Computed values

* non-crystalline SiTeS (atomic ratio Si:Te:S = 5:50:45): r2SCAN+rVV10 (remark: a learned potential made the glass; this method failed its lab check; its conductivities tend to be low) vibrational thermal conductivity at 100 K in the Allen–Feldman model 0.131 W/m-K, vibrational thermal conductivity at 150 K in the Allen–Feldman model 0.137 W/m-K, vibrational thermal conductivity at 200 K in the Allen–Feldman model 0.140 W/m-K, vibrational thermal conductivity at 250 K in the Allen–Feldman model 0.141 W/m-K, vibrational thermal conductivity at 400 K in the Allen–Feldman model 0.143 W/m-K, vibrational thermal conductivity at 500 K in the Allen–Feldman model 0.143 W/m-K
* non-crystalline GeTeSe (atomic ratio Ge:Te:Se = 49:32:19): r2SCAN+rVV10 (remark: a learned potential made the glass; this method failed its lab check; its conductivities tend to be low) vibrational thermal conductivity at 600 K in the Allen–Feldman model 0.180 W/m-K
* non-crystalline Zn24.2Ga11.3Sn7.8O56.7: r2SCAN+rVV10 (remark: a learned potential made the glass; this method failed its lab check; its conductivities tend to be low) vibrational thermal conductivity at 600 K in the Allen–Feldman model 0.942 W/m-K
* amorphous Sb24Ge10Se66: r2SCAN+rVV10 (remark: a learned potential made the glass; this method failed its lab check; its conductivities tend to be low) vibrational thermal conductivity at 100 K in the Allen–Feldman model 0.135 W/m-K, vibrational thermal conductivity at 150 K in the Allen–Feldman model 0.142 W/m-K, vibrational thermal conductivity at 200 K in the Allen–Feldman model 0.145 W/m-K, vibrational thermal conductivity at 250 K in the Allen–Feldman model 0.147 W/m-K, vibrational thermal conductivity at 400 K in the Allen–Feldman model 0.149 W/m-K, vibrational thermal conductivity at 500 K in the Allen–Feldman model 0.149 W/m-K
* non-crystalline Zr18.3Ti15O66.7: r2SCAN+rVV10 (remark: a learned potential made the glass; this method failed its lab check; its conductivities tend to be low) vibrational thermal conductivity at 100 K in the Allen–Feldman model 0.496 W/m-K, vibrational thermal conductivity at 150 K in the Allen–Feldman model 0.724 W/m-K, vibrational thermal conductivity at 200 K in the Allen–Feldman model 0.889 W/m-K, vibrational thermal conductivity at 250 K in the Allen–Feldman model 1.01 W/m-K, vibrational thermal conductivity at 400 K in the Allen–Feldman model 1.19 W/m-K, vibrational thermal conductivity at 500 K in the Allen–Feldman model 1.25 W/m-K
* amorphous Ti53Ta30Nb11Si6 oxide: r2SCAN+rVV10 (remark: a learned potential made the glass; this method failed its lab check; its conductivities tend to be low) vibrational thermal conductivity at 100 K in the Allen–Feldman model 0.406 W/m-K, vibrational thermal conductivity at 150 K in the Allen–Feldman model 0.580 W/m-K, vibrational thermal conductivity at 200 K in the Allen–Feldman model 0.710 W/m-K, vibrational thermal conductivity at 250 K in the Allen–Feldman model 0.806 W/m-K, vibrational thermal conductivity at 400 K in the Allen–Feldman model 0.968 W/m-K, vibrational thermal conductivity at 500 K in the Allen–Feldman model 1.02 W/m-K
* non-crystalline GePTeSe (atomic ratio Ge:P:Te:Se = 30:10:18:42): r2SCAN+rVV10 (remark: a learned potential made the glass; this method failed its lab check; its conductivities tend to be low) vibrational thermal conductivity at 100 K in the Allen–Feldman model 0.135 W/m-K, vibrational thermal conductivity at 150 K in the Allen–Feldman model 0.142 W/m-K, vibrational thermal conductivity at 200 K in the Allen–Feldman model 0.145 W/m-K, vibrational thermal conductivity at 250 K in the Allen–Feldman model 0.147 W/m-K, vibrational thermal conductivity at 400 K in the Allen–Feldman model 0.149 W/m-K, vibrational thermal conductivity at 500 K in the Allen–Feldman model 0.149 W/m-K
* non-crystalline GeTeSe (atomic ratio Ge:Te:Se = 26:50:24): r2SCAN+rVV10 (remark: a learned potential made the glass; this method failed its lab check; its conductivities tend to be low) vibrational thermal conductivity at 100 K in the Allen–Feldman model 0.117 W/m-K, vibrational thermal conductivity at 150 K in the Allen–Feldman model 0.122 W/m-K, vibrational thermal conductivity at 200 K in the Allen–Feldman model 0.124 W/m-K, vibrational thermal conductivity at 250 K in the Allen–Feldman model 0.125 W/m-K, vibrational thermal conductivity at 400 K in the Allen–Feldman model 0.126 W/m-K, vibrational thermal conductivity at 500 K in the Allen–Feldman model 0.126 W/m-K
* non-crystalline SiN:H (44.3 at.% Si, 49.5 at.% N and 6.2 at.% H, mass density 2.8 g cm⁻³): r2SCAN+rVV10 (remark: a learned potential made the glass; this method failed its lab check; its conductivities tend to be low) vibrational thermal conductivity at 100 K in the Allen–Feldman model 0.479 W/m-K, vibrational thermal conductivity at 150 K in the Allen–Feldman model 0.764 W/m-K, vibrational thermal conductivity at 200 K in the Allen–Feldman model 0.978 W/m-K, vibrational thermal conductivity at 250 K in the Allen–Feldman model 1.13 W/m-K, vibrational thermal conductivity at 400 K in the Allen–Feldman model 1.40 W/m-K, vibrational thermal conductivity at 500 K in the Allen–Feldman model 1.49 W/m-K
* non-crystalline AsTeSe (atomic ratio As:Te:Se = 7:28:65): r2SCAN+rVV10 (remark: a learned potential made the glass; this method failed its lab check; its conductivities tend to be low) vibrational thermal conductivity at 100 K in the Allen–Feldman model 0.133 W/m-K, vibrational thermal conductivity at 150 K in the Allen–Feldman model 0.138 W/m-K, vibrational thermal conductivity at 200 K in the Allen–Feldman model 0.140 W/m-K, vibrational thermal conductivity at 250 K in the Allen–Feldman model 0.141 W/m-K, vibrational thermal conductivity at 400 K in the Allen–Feldman model 0.142 W/m-K, vibrational thermal conductivity at 500 K in the Allen–Feldman model 0.143 W/m-K
* amorphous As7Se93: r2SCAN+rVV10 (remark: a learned potential made the glass; this method failed its lab check; its conductivities tend to be low) vibrational thermal conductivity at 600 K in the Allen–Feldman model 0.133 W/m-K
* non-crystalline GaTeSe (atomic ratio Ga:Te:Se = 13:32:55): r2SCAN+rVV10 (remark: a learned potential made the glass; this method failed its lab check; its conductivities tend to be low) vibrational thermal conductivity at 600 K in the Allen–Feldman model 0.138 W/m-K